Computed values

orthorhombic Cr2WMoC4 (Pmm2) | DFT-r2SCAN | DOS near EF (about ±0.4 eV): 0.273 states/eV per atom